Simulation summary

- cubic vanadium monocarbide, +1.6% (001) biaxial strain: PET-MAD-S 1.6 (machine-learned potential) strain energy per atom 8.193 meV atom⁻¹, average in-plane stress (tensile positive) 8.886 GPa
- Al4P3As (space group Pm), -1.5% (100) biaxial strain: GFN1-xTB (tight binding) strain energy per atom 4.034 meV atom⁻¹, average in-plane stress (tensile positive) -2.054 GPa
- Pb5SSeTe3 (space group I4mm), uniaxially strained by +1.6% along [001], zero transverse strain: DFT-LDA strain energy per atom 1.999 meV atom⁻¹, σ_uniaxial (tensile > 0) 1.210 GPa
- rock-salt LaAs (space group Fm-3m), +1% uniaxial strain along [111]: DFT (PBE) strain energy per atom 0.671 meV atom⁻¹, σ_uniaxial (tensile > 0) 0.770 GPa
- CdMnTe2 (space group P-3m1), -3% uniaxial strain along [0001]: MACE-MPA-0 (machine-learned potential) strain energy per atom 3.203 meV atom⁻¹, σ_uniaxial (tensile > 0) -1.252 GPa
- InGaPAs (space group R3m), +2.4% biaxial strain in the (0001) plane, other dimensions held: GFN1-xTB (tight binding) strain energy per atom 11.74 meV atom⁻¹, average in-plane stress (tensile positive) 3.040 GPa
- Mn3O4 (space group Fdd2), -2.4% uniaxial strain along [001], other dimensions held: DFT (PBEsol) strain energy per atom 3.734 meV atom⁻¹, σ_uniaxial (tensile > 0) -4.458 GPa
- Ag6AlSb (space group Pmm2), uniaxial [010] strain of +2%: PET-OMAD-S (machine-learned potential) strain energy per atom 1.012 meV atom⁻¹, σ_uniaxial (tensile > 0) 0.822 GPa